{"compound": "BrIRh₂Te₂", "space_group": "Cm, #8", "system": "at a temperature of 300 K", "method": "r2SCAN+rVV10", "50% thermal conductivity accumulation frequency at 100 nm grain size [1/cm]": 52, "90% thermal conductivity accumulation frequency at 100 nm grain size [1/cm]": 85}
{"compound": "MgMnVF6", "space_group": "P42nm", "method": "r2SCAN+U and HSE06", "maximum thickness-shear electromechanical coupling coefficient k² [%]": 0.1, "maximum effective transverse piezoelectric stress constant of a clamped thin film [C m⁻²]": 0.07, "highest figure of merit for piezoelectric energy harvesting [GPa]": 0.11}